formula & space group & case & method & remark & maximum zone-center phonon frequency (no LO-TO splitting) [cm^-1] \\
\hline
tetragonal Y₂LuCrO & P4/mmm, no. 123 & 15 GPa & HSE & without LO-TO splitting & 516 \\